| compound | space group | case | method | computed band gap [eV] |
|---|---|---|---|---|
| LaThI6 | Pm | - | DFT-HSE06 | 0.00 |
| trigonal BaTiTeO6 | P312 | - | DFT-PBE | 2.33 |
| Ba2AlPaO6 | Fm-3m | - | DFT-HSE06 | 5.13 |
| CsPbCl3 | C2/c | - | DFT-HSE06 | 4.69 |
| rhombohedral potassium tin tribromide (KSnBr3) | R3c | - | DD-RSH-CAM with spin-orbit coupling | 3.24 |
| trigonal BaB2O3F2 | P31m | - | an optimally tuned hybrid with spin-orbit coupling | 10.62 |
| triclinic LiScTiO4 | P1 | - | r²SCANh | 3.91 |
| Mg2SF2 | P-3m1 | - | DFT-PBE | 2.89 |
| tetragonal BaAl2 | P4/nmm | - | DFT-PBE | 0.00 |
| HfTiTe | C2/m | no spin | r²SCAN+rVV10 | 0.00 |
| cubic Ba2PbMnO6 | Fm-3m | - | DFT-PBE | 0.00 |
| BaZn2P2 | I4/mmm | - | DFT-HSE06 | 0.50 |
| NaCuTe | P-43m | - | DFT-HSE06 | 1.76 |
| hexagonal Rb2K2AuSb | P-6m2 | - | DFT-HSE06 | 1.33 |
| PtBr2 | Pnnm | - | DFT-HSE06 | 2.02 |
| IrTe2I | Pca21 | - | DFT-HSE06 | 1.42 |